DFT results

bixbyite yttrium oxide, substitutional Al on the Y site, charge +1, spin 1/2, on the Y site with 6 O at a mean 2.28 Å, about C1 symmetry, nucleus: Y with 6 O at 2.23 to 2.39 Å, 2.23 Å from the atom with the most spin by r2SCAN on HSE06 geometries -> net spin on the atom (in its Voronoi cell) -0.014 electrons
beta-silicon nitride, pair made of an O interstitial and substitutional Mg on the Si site, charge -1, spin 1/2, about Cs symmetry, nucleus: Si with 4 N at 1.72 to 1.75 Å, 2.76 Å from the atom with the most spin by PBEsol on HSE06 geometries -> net spin on the atom (in its Voronoi cell) 0.001 electrons
diamond cubic Si in Fd-3m, Au on Si's site next to In on Si's site, charge 0, spin 1, about C3v symmetry, nucleus: In with 3 Si at 2.54 Å and 1 Au at 2.75 Å, part of the defect, 2.75 Å from the atom with the most spin by PBEsol on HSE06 geometries (remark: the ground state is unsure) -> net spin on the atom (in its Voronoi cell) 0.031 electrons
cubic gallium phosphide, substitutional Nb on the Ga site, charge +1, spin 1/2, about D2d symmetry, nucleus: P with 4 Ga at 2.35 to 2.36 Å, 4.55 Å from the atom with the most spin, mean of 4 alike by DFT-HSE06 -> net spin on the atom (in its Voronoi cell) 0.002 electrons, net p spin on the atom (in its PAW sphere) 0.001 electrons
monoclinic hafnium oxide in P2₁/c, pair made of substitutional Lu on the Hf site and substitutional C on the O site, charge 0, spin 1/2, on the O site with 3 Hf at a mean 2.08 Å, about C1 symmetry, nucleus: Hf with 6 O at 2.07 to 2.27 Å and 1 C at 2.22 Å, 2.22 Å from the atom with the most spin by PBEsol on HSE06 geometries -> net spin on the atom (in its Voronoi cell) 0.020 electrons
monoclinic zirconia in P2₁/c, pair made of substitutional Sc on the Zr site and substitutional N on the O site, charge -1, spin 1/2, on the O site with 4 Zr at a mean 2.21 Å, about C1 symmetry, nucleus: Zr with 6 O at 2.09 to 2.25 Å and 1 N at 2.21 Å, 2.21 Å from the atom with the most spin by PBEsol on HSE06 geometries (remark: this charge is never the stable one) -> net spin on the atom (in its Voronoi cell) -0.007 electrons
4H-silicon carbide, pair made of substitutional Sc on the Si site and substitutional F on the C site, 4H polytype, charge -1, spin 1/2, on the hexagonal site of Si and the quasi-cubic site of C, about Cs symmetry, nucleus: C with 4 Si at 1.88 to 1.94 Å, 3.46 Å from the atom with the most spin, mean of 2 alike by r2SCAN on HSE06 geometries -> net spin on the atom (in its Voronoi cell) 0.046 electrons
corundum (alumina), pair made of substitutional Zn on the Al site and substitutional Y on the Al site, charge +1, spin 1, about C1 symmetry, nucleus: Y with 8 O at 2.07 to 3.03 Å, part of the defect, 3.09 Å from the atom with the most spin by r2SCAN on HSE06 geometries -> net spin on the atom (in its Voronoi cell) 0.010 electrons
disilicon dinitride oxide in Cmc2₁, pair made of substitutional P on the Si site and substitutional P on the Si site, charge -1, spin 1/2, about C1 symmetry, nucleus: Si with 1 O at 1.63 Å and 3 N at 1.70 to 1.74 Å, 3.8 Å from the atom with the most spin by PBEsol on HSE06 geometries (remark: this charge is never the stable one) -> net spin on the atom (in its Voronoi cell) 0.002 electrons
zinc-blende Si₀.₅Ge₀.₅, substitutional Ir on the Si site, an ordered alloy, charge 0, spin 1/2, about C3v symmetry, nucleus: Ir with 4 Ge at 2.38 to 2.39 Å, part of the defect and with the most spin by PBEsol on HSE06 geometries -> net spin on the atom (in its Voronoi cell) 0.157 electrons
α-germanium, Mn substitutional, at the measured lattice, charge -2, spin 5/2, about Td symmetry, nucleus: Ge with 4 Ge at 2.44 to 2.45 Å, 6.19 Å from the atom with the most spin, mean of 12 alike by r2SCAN on HSE06 geometries -> net spin on the atom (in its Voronoi cell) 0.012 electrons
w-aluminum nitride, substitutional Ag on the Al site, charge 0, spin 1, about C1 symmetry, nucleus: Ag with 4 N at 2.12 to 2.17 Å, part of the defect, 2.17 Å from the atom with the most spin by r2SCAN on HSE06 geometries -> net spin on the atom (in its Voronoi cell) 0.467 electrons
wurtzite gallium nitride, pair made of substitutional Sc on the Ga site and substitutional As on the N site, charge +2, spin 1, about Cs symmetry, nucleus: Sc with 4 N at 2.04 to 2.26 Å, 1 As at 2.52 Å and 3 Ga at 2.73 Å, part of the defect, 2.52 Å from the atom with the most spin by DD-PBE0 on HSE06 geometries -> net spin on the atom (in its Voronoi cell) -0.003 electrons
cubic indium phosphide in F4̄3m, pair made of antisite P on the In sublattice and substitutional Mg on the In site, charge 0, spin 1/2, about C1 symmetry, nucleus: In with 4 P at 2.54 to 2.61 Å, 6.46 Å from the atom with the most spin by r2SCAN on HSE06 geometries -> net spin on the atom (in its Voronoi cell) 0.018 electrons
ordered Hf₀.₅Zr₀.₅O₂ in Pc, pair made of a Zr monovacancy and substitutional W on the Hf site, polar orthorhombic phase, Hf and Zr in alternate (001) planes, charge -1, spin 1/2, about C1 symmetry, nucleus: Hf with 7 O at 2.01 to 2.29 Å, 4.18 Å from the atom with the most spin by PBEsol on HSE06 geometries (remark: this charge is never the stable one) -> net spin on the atom (in its Voronoi cell) 0.008 electrons
A-lanthanum oxide, pair made of substitutional Al on the La site and substitutional Al on the La site, charge +1, spin 1/2, about C1 symmetry, nucleus: La with 7 O at 2.31 to 2.75 Å, 2.75 Å from the atom with the most spin by r2SCAN on HSE06 geometries -> net spin on the atom (in its Voronoi cell) 0.008 electrons
IGZO in P2/m, pair made of substitutional Li on the Zn site and antisite Ga on the Zn sublattice, Ga and Zn ordered in rows, charge +1, spin 1/2, about C1 symmetry, nucleus: Ga with 5 O at 1.87 to 2.12 Å, 1.92 Å from the atom with the most spin by DD-PBE0 on HSE06 geometries -> net spin on the atom (in its Voronoi cell) -0.011 electrons
C in Fd-3m, Re on C's site, charge 0, spin 1/2, about D2d symmetry, nucleus: C with 4 C at 1.51 to 1.56 Å, 2.6 Å from the atom with the most spin, mean of 8 alike by r2SCAN on HSE06 geometries -> net spin on the atom (in its Voronoi cell) 0.009 electrons
rutile tin dioxide in P4₂/mnm, pair made of substitutional In on the Sn site and substitutional In on the Sn site, charge 0, spin 1, about Cs symmetry, nucleus: Sn with 6 O at 2.01 to 2.13 Å, 2.13 Å from the atom with the most spin by r2SCAN on HSE06 geometries -> net spin on the atom (in its Voronoi cell) -0.008 electrons
HfSiO4 in I41/amd, Co on Hf's site, charge -1, spin 2, about C2v symmetry, nucleus: Hf with 8 O at 2.10 to 2.28 Å, 3.49 Å from the atom with the most spin, mean of 2 alike by DD-PBE0 on HSE06 geometries -> net spin on the atom (in its Voronoi cell) 0.001 electrons